Simulation summary

Q: What does PET-MAD-S 1.6 (machine-learned potential) give for rhombohedral Hf<sub>5</sub>C<sub>2</sub>N<sub>3</sub> [R-3m]?
A: The lowest zone-center optical phonon frequency (negative if imaginary) is 72.61 cm-1.